DFT results

We ran rev-vdW-DF2 on subsurface interstitial H under the Rh(100) surface (the most weakly bound atom of an adsorbed layer of 15.5 H atoms/nm² (9 per cell), with the others left on the surface, most stable site up to 2.15 Å deep) and found that its vibrational frequency of H in the fixed host (lowest of three modes) is 589 cm⁻¹, its vibrational frequency of H in the fixed host (middle of three modes) is 608 cm⁻¹ and its vibrational frequency of H in the fixed host (highest of three modes) is 642 cm⁻¹.
When the saddle point for H migration into the Mo(111) surface (1.9 H atoms per nm², between the lowest-energy surface and subsurface (depth ≤ 2.15 Å) sites) is calculated with rev-vdW-DF2 (remark: run without spin, though it may be magnetic), the vibrational frequency of H in the fixed host (lower of two modes across the path) is 1338 cm⁻¹ and the vibrational frequency of H in the fixed host (higher of two modes across the path) is 1924 cm⁻¹.
When an interstitial H atom beneath the ScSi(010) surface with Sc termination (axes c < a < b, the most weakly bound atom of an adsorbed layer of 10.3 H atoms/nm² (6 per cell), with the others left on the surface, most stable site 2.15 to 4.3 Å deep) is calculated with rev-vdW-DF2, the vibrational frequency of H in the fixed host (lowest of three modes) is 753 cm⁻¹, the vibrational frequency of H in the fixed host (middle of three modes) is 769 cm⁻¹ and the vibrational frequency of H in the fixed host (highest of three modes) is 911 cm⁻¹.
We ran rev-vdW-DF2 on the saddle point for H migration into the Si/Ti-terminated (0001) surface of Ti<sub>5</sub>Si<sub>3</sub> (most weakly held atom of an adsorbed H layer, 10.4 atoms per nm² (5 per cell), remainder left on the surface, between the shallow (≤ 2.15 Å) and deeper (2.15–4.3 Å) minima, both lowest-energy sites) and found that its vibrational frequency of H in the fixed host (lower of two modes across the path) is 1447 cm⁻¹ and its vibrational frequency of H in the fixed host (higher of two modes across the path) is 1468 cm⁻¹.
We ran rev-vdW-DF2 on the transition state for diffusion of H into the Si-terminated hexagonal MoSi2(10-11) surface (1.4 H atoms/nm², between its most stable site on the surface and that up to 2.15 Å deep) and found that its vibrational frequency of H in the fixed host (lower of two modes across the path) is 509 cm⁻¹ and its vibrational frequency of H in the fixed host (higher of two modes across the path) is 1032 cm⁻¹.
When the saddle point for H migration into the Si/Ti-terminated (210) surface of TiSi (axes b < c < a, 1.0 H atoms/nm², between its most stable site up to 2.15 Å deep and that 2.15 to 4.3 Å deep) is calculated with rev-vdW-DF2, the vibrational frequency of H in the fixed host (lower of two modes across the path) is 859 cm⁻¹ and the vibrational frequency of H in the fixed host (higher of two modes across the path) is 2166 cm⁻¹.
We ran rev-vdW-DF2 on an interstitial H atom beneath the NiAl(100) surface with Al termination (H: 1.5 at./nm², strongest-binding site ≤ 2.15 Å deep) and found that its vibrational frequency of H in the fixed host (lowest of three modes) is 683 cm⁻¹, its vibrational frequency of H in the fixed host (middle of three modes) is 713 cm⁻¹ and its vibrational frequency of H in the fixed host (highest of three modes) is 1383 cm⁻¹.
When the transition state for diffusion of H into the N-terminated ε-TaN(10-11) surface (most weakly bound H adatom at a coverage of 9.5 atoms/nm² (8 per cell), the rest remaining adsorbed, between its most stable surface site and its most stable subsurface site within 2.15 Å of the surface) is calculated with rev-vdW-DF2 (remark: the highest saddle may be that of a move along the surface; the saddle leads to a state with another adatom moved), the vibrational frequency of H in the fixed host (lower of two modes across the path) is 804 cm⁻¹ and the vibrational frequency of H in the fixed host (higher of two modes across the path) is 1488 cm⁻¹.